Calculated properties

r2SCAN+rVV10 gives the etch step *RuOCl + *Cl → RuOCl2(g) (the Ru is an adatom, and takes Cl from the terrace) on Ru(10-10) with a terrace Cl coverage of 1.1 nm⁻² (0.92 nm² cell) (remark: not checked against measurements; r2SCAN+rVV10's magnetism here may be an artefact; the open-shell product is less sure) a highest overall barrier between any state and a later state, with the desorption step counted of 7.27 eV.

HSE06-D3(BJ)//r2SCAN+rVV10 gives the etch step *OH + *OH → *O + H2O(g) (H2O forming from OH and a neighbouring OH; once the site has reacted with 2 HF) on bare surface of noncrystalline Al2O3 (at a site with one O that starts bonded to H at 0.97, Al at 1.86 and Al at 1.87 Å, whose 0.97 Å bond breaks, 1.11 nm² cell) (remark: not checked against measurements; a higher saddle may lie on the way; includes a rearrangement after desorption; one patch of a glass that a learned potential made; the initial surface may have a lower form) a maximum energy increase from any state to any later state along the reaction path, counting desorption of 1.67 eV.